Simulation summary

the Σ39 (752)[-111] symmetric tilt grain boundary in diamond-cubic Si by r2SCAN => largest interstitial void radius, measured to the nearest nucleus 2.73 angstrom
reaction RhCl2Br(g) + e⁻ → RhCl2⁺(g) + Br⁻(g) + e⁻ by r²SCAN-D4//ωB97X-D3(BJ) (remark: not checked against measurements; a ground state's spin is unsure) => reaction threshold energy from thermochemistry at 0 K 8.25 eV
SiHF3_ad → SiHF2_ad + F_ad on IrSi (011) (Si-terminated, axes b < a < c) by r²SCAN+rVV10//rev-vdW-DF2 (remark: the same calculation in rev-vdW-DF2 missed its lab check; the path may rise further; only an estimate, as no saddle converged; further bonds break past the saddle) => activation energy (Ea) relative to the adsorbed reactant state 0.05 eV, transition-state energy relative to the gas-phase reactant -0.27 eV
decomposition SiHCH₃* → SiCH₃* + H* over Si-terminated PtSi(011), indexed with b < a < c by RPBE//rev-vdW-DF2 (remark: not checked against measurements) => reaction energy with each species adsorbed separately -0.47 eV
clean (0001) surface of ruthenium, full inhibitor layer of butanal (bound by butanal → C4H7O* + ½ H2), 3.8 molecules per nm² in a 1.57 nm² surface cell by rev-vdW-DF2//r²SCAN+rVV10 (remark: r2SCAN+rVV10 missed its lab check on layers' densities and losses) => average reaction energy per molecule -1.18 eV, reaction energy for re-adsorption of the most weakly bound molecule -0.95 eV
MoO2Cl2 on p(2×2)-O/Ir(111), 0.25 ML O in fcc hollows, adsorbed as the whole molecule, 0.98 per square nanometre by rev-vdW-DF2 (remark: not checked against measurements; a bond of the surface opens) => binding energy to the surface (negative if bound) -2.28 eV
adsorbate-free CoSi2(111) cut to expose an intact Si-Co-Si sandwich layer, N atom (bonded to 2 C and Si, and to Si of the surface) of intact adsorbed SiMe3(NMe2), surface concentration Γ = 0.91 nm⁻² by r²SCAN ΔSCF on r²SCAN+rVV10 geometries (remark: its lab check passed, but had no case like this) => Fermi-referenced N 1s XPS binding energy calibrated to a single measured peak 399.58 eV
InGaZnO4 (amorphous), O atom (bonded to 1 In and 2 Ga; 3.88 Å from the defect) at interstitial H (charge +1; as a hydroxyl; nearest metals Ga at 2.5 Å, In at 2.7 Å, In at 2.8 Å, Ga at 3.1 Å and In at 3.1 Å) by r2SCAN (remark: not checked against measurements; a learned potential made the glass; without the cell's charged background, about 0.2 eV higher per unit of positive charge; with the core hole its sign may differ) => initial-state O 1s binding energy relative to the average for oxygen in the defect-free film 0.29 eV, initial-state O 1s core-level binding energy shift relative to the same atom in the defect-free structure 0.05 eV
a Si dangling bond (backed by three O) near the interface of SiO2 on the polar faces of 4H-SiC, 4.6 Å into the amorphous SiO2 from interface 1, the Si face, (0001), of 4H-SiC against SiO2, total charge 0, reaction: Si• + HF → Si-F + H by r²SCAN+rVV10 (remark: one path at one site in one model; the released atom ends up bonded, not free; an end point may not be fully relaxed; more than one step, with one saddle converged; the reactants have a lower arrangement; not checked against measurements) => forward reaction barrier 0.83 eV
gaseous SiH2BrI, name: bromoiodosilane by CCSD(T)//ωB97X-D3(BJ) (remark: not checked against measurements) => EA_adiab 0.90 eV, vertical detachment energy (VDE) of the anion 2.48 eV
BN (F-43m), interstitial F, charge -1, no free-carrier scattering, 1e20 defects/cm³ by r²SCAN + T-matrix and Boltzmann transport (remark: this method missed its lab check on dopants that give free carriers; the defect's scattering is probably a little low) => lattice thermal conductivity κL at 200 K 639 W/(m K), lattice thermal conductivity κL at 400 K 274 W/(m K), lattice thermal conductivity κL at 600 K 222 W/(m K)
AlN(0001) with 75% of the surface Al atoms bearing NH2 and 25% bearing NH3, reaction N-H* + Hf(OtBu)4 → N-Hf(OtBu)3* + tBuOH (Hf(OtBu)4 = tetrakis(tert-butoxo)hafnium), in-plane cell area 1.00 nm² by rev-vdW-DF2//r²SCAN+rVV10 (remark: r2SCAN+rVV10 missed its lab check on barriers; crowded by its periodic images; the polar slab has an unscreened field) => ΔE‡ (from the adsorbed state) 1.34 eV, ETS relative to the separated reactants 0.34 eV
gas-phase reaction Ir(C5Me5)(C2H4)2 + NH3 → Ir(NH2)(C2H4)2 + C5Me5H by ωB97M-V//PBE0-D3(BJ) (remark: not checked against measurements) => molar enthalpy of reaction, Δ_rH_m, at 298 K 246.8 kJ/mol, ΔG_rxn at 298 K and 1 bar 233 kJ/mol, ΔG_rxn at 500 K and 1 bar 223 kJ/mol, ΔG_rxn at 700 K and 1 bar 214 kJ/mol
a-HfO2 with OH coverage of 6.7 nm⁻², C atom (bonded to 3 H and Si; one of 3 alike) of intact adsorbed SiHMe3, surface concentration Γ = 0.84 nm⁻² by r²SCAN ΔSCF on r²SCAN+rVV10 geometries (remark: not checked against measurements; one small patch, and a learned potential made the glass) => core-level C 1s binding-energy shift (relative to C bonded to 3 H and Si in gaseous SiHMe3) -0.86 eV, initial-state part of the C 1s shift (relative to C bonded to 3 H and Si in gaseous SiHMe3) 0.32 eV, final-state (screening) part of the C 1s shift (relative to C bonded to 3 H and Si in gaseous SiHMe3) -1.18 eV
H-covered Ge(111), reaction SiH2(g) + H* → SiH3* (insertion in a surface bond) at a surface Ge atom, 1.25 nm² cell by RPBE//r²SCAN+rVV10 (remark: not checked against measurements; a structure isn't fully relaxed) => E(product) − E(separated reactants) -2.57 eV
TiAl3 (I4/mmm), Zn_{Ti} by PBEsol on r²SCAN geometries (remark: not checked against measurements) => defect formation energy of dissolved Zn, chemical potentials fixed by bulk Zn and bulk Ti 2.33 eV
SiCl2I* → SiClI* + Cl* on the Si/Ti-terminated C54-TiSi2(131) surface (lattice parameters a < b < c) by harmonic transition-state theory on r²SCAN+rVV10//rev-vdW-DF2 (remark: the same calculation in rev-vdW-DF2 missed its lab check on barriers; the saddle is mainly another motion than the bond's breaking; further bonds break past the saddle) => log₁₀ of the forward rate constant kf (s⁻¹) at 200 °C 7.5, log₁₀ of the forward rate constant kf (s⁻¹) at 300 °C 8.4, log₁₀ of the forward rate constant kf (s⁻¹) at 400 °C 9.0, log10(k_rev/s⁻¹) at 300 °C, per site at unit coverages -3.4
the aqueous cleavage of the Si-F bond of Si(OSiH3)3-F (a cluster model of fluorinated SiO2) by water (helped by H3PO4), 3 further explicit waters, etchant at 1 mol/L, associative path by ωB97M-V/C-PCM//B3LYP-D4 (remark: this method missed its lab check; the change with temperature is unreliable) => log10 of the Eyring rate constant per bond (s⁻¹) at 80 °C and 1 M etchant -1.1, log10 of the Eyring rate constant per bond (s⁻¹) at 160 °C and 1 M etchant -0.6
H* on Mo(110) by rev-vdW-DF2 (remark: this method missed its lab check) => reaction energy of formation from gaseous H2 -0.70 eV
a 5-atom Cu cluster on Cu(111), lowest heaped or upright form by r²SCAN+rVV10 => closest Cu···Cu contact within the cluster 2.39 angstrom, shortest bond length to surface Cu 2.38 angstrom, net atomic charge summed over the cluster, Bader method 0.07 e, net Hirshfeld spin moment of the cluster 0.0 μ_B, cluster–support adhesion energy, E_adh (gas-phase cluster fixed in the adsorbed geometry as reference, positive for binding) 8.46 eV
C2/m β-Ga2O3 with 4.17% Sn-for-Ga substitution (1.6×10²¹ dopants per cm³), uncharged dopants in a regular array, each next to 6 oxygen atoms, r2SCAN lattice as before doping, mirror-only site symmetry, SOC ignored by r2SCAN (remark: the same calculation in HSE06 missed its lab check) => m*_opt along a (rigid-band model of the undoped host at the same electron density) 0.501 mₑ, b-axis optical effective mass of the pure host with the Fermi level rigidly shifted to give the same electron density 0.479 mₑ, optical mass m*_opt normal to the ab plane (undoped host, rigid bands, same electron concentration) 0.475 mₑ
quartz (SiO2) (P3221), F_{O}-C_{Si}, charge 0, spin 1/2, about C1 symmetry, nucleus: Si with 4 O at 1.61 to 1.64 Å, 2.66 Å from the atom with the most spin by DD-PBE0 on HSE06 geometries (remark: the isotropic part lacks core polarization) => isotropic hyperfine interaction with the ²⁹Si nucleus -5.34 MHz, ²⁹Si anisotropic hyperfine parameter b (with A∥ = a + 2b) -1.50 MHz
the aqueous cleavage of the Ge-Si bond of GeF3-SiH3 (a cluster model of SiGe) by F⁻, 3 further explicit waters, etchant at 1 mol/L, associative path by r²SCAN-D4/SMD//B3LYP-D4 (remark: this method missed its lab check; ωB97M-V's barriers for Ge and SiGe are far above those from measured etch rates) => Gibbs energy of activation at 25 °C taken as the largest increase from the reactants or any preceding minimum 135.0 kJ/mol, log10 of the Eyring rate constant per bond (s⁻¹) at 25 °C and 1 M etchant -10.9
Zn2SnO4 (P4122), Ge on Zn's site, on the 4a site with 6 O neighbours at a mean 2.13 Å by r²SCAN with HSE06 band edges (remark: a further charge may be stable; a lower state may be missing) => highest thermodynamically stable charge state 2 e, lower end of the stable charge-state range 0.00 e